When ScGaAl2N4 (Pm) (at 4 GPa) is calculated with DFT (r2SCAN), the lattice parameter a is 5.032 Å, the cell parameter along the b axis is 3.203 Å, the unit cell dimension c is 5.635 Å, the mass per unit volume is 4.108 g/cm^3, the mean nearest-neighbor separation is 1.900 Å and the min. Ga–1NN distance is 1.933 Å.
When AlInSe₃ (R3c) is calculated with DFT (r2SCAN), the heat of formation is -0.76 eV per atom.
We ran MACE-MPA-0 (machine-learned potential) on STi (P6̄m2) (+1.5% [11̄00]/[0001] shear strain) (remark: without LO-TO splitting) and found that its top zone-centre optical mode is 300 cm^-1.
We ran GW (G0W0@HSE06) on SeTe₂ (R3m) ((0001) biaxial strain, ε = -1.2%) and found that its computed VBM–CBM gap is 0.82 eV.
We ran DFT-PBEsol on Ag₃Al (R3̄m) and found that its computed VBM–CBM gap is 0.00 eV.
We ran PET-MAD-S 1.6 (machine-learned potential) on Mo₄TaTiW₂ (P4/mmm) and found that its cell volume per atom is 16.1 Å3/atom.
We ran DFT (r2SCAN) on BrClCsCu (Cmcm) and found that its lattice parameter a is 4.272 Å, its cell parameter along the b axis is 15.39 Å, its unit cell dimension c is 7.406 Å, its mass per unit volume is 4.254 g/cm^3, its mean nearest-neighbor separation is 2.663 Å and its mean interatomic distance between bromine and its 2 nearest neighbouring atoms is 2.466 Å.
We ran rev-vdW-DF2 on CdFe₉Zn₂ (Cmmm) (remark: doubtful: it includes the strain energy of another functional's geometry) and found that its heat of formation is 0.14 eV per atom.
We ran GW (G0W0@HSE06) on ZrAs2O6F2 (P-3m1) (at 2 GPa) and found that its computed VBM–CBM gap is 7.24 eV.
We ran PET-OMat-S (machine-learned potential) on InLiPtTi (F4̄3m) and found that its polycrystalline shear modulus in the Voigt-Reuss-Hill approximation is 55.46 GPa, its VRH Young's modulus is 144.3 GPa, its C11 is 161.8 GPa, its C12 is 100.2 GPa, its C44 is 82.16 GPa and its Poisson's ratio νH in the Hill approximation is 0.301.
When C₆GeSi₃ (Cm) (P = 10 GPa) is calculated with PET-OMAD-S (machine-learned potential), the frequency of the lowest Γ-point optical mode (negative values denote imaginary frequencies) is 145.8 cm^-1.
We ran hybrid DFT (HSE06) on CNTaZr (Pmm2) and found that its near-Fermi-level density of states (DOS, window half-width ≈ 0.2 eV) is 0.173 states/eV per atom.
We ran DFT (r2SCAN) on CaMgN₂Rh₂ (P4/mmm) and found that its near-Fermi-level density of states (DOS, window half-width ≈ 0.2 eV) is 0.453 states/eV per atom, its polycrystalline shear modulus in the Voigt-Reuss-Hill approximation is 50.71 GPa, its VRH Young's modulus is 134.4 GPa, its C11 is 174.0 GPa, its C12 is 33.98 GPa and its C13 is 76.48 GPa.
When ZrWTiN2 (Cc) is calculated with DFT (r2SCAN), the near-Fermi-level density of states (DOS, window half-width ≈ 0.2 eV) is 0.280 states/eV per atom.
When Ba₂CdS₄Sr (Cmmm) is calculated with DFT (r2SCAN), the average electron effective mass is 0.26 m₀.
When Ti6SeO5 (P-62m) is calculated with PBEsol+DMFT, the largest lasting magnetic moment of any d shell in the paramagnetic regime is 0.000 μ_B and the highest instantaneous on-site magnetic moment of the d electrons is 1.486 μ_B.